formula & symmetry & theory & remark & mixing energy relative to ZnO and CuO in the Fm$\bar{3}$m structure [meV atom⁻¹] \\
\hline
cubic zinc copper oxide (ZnCu$_3$O$_4$) & Pm$\bar{3}$m, No. 221 & RPA@r2SCAN & doubtful: the cell and its end members may not have kept one structure & 2.560 \\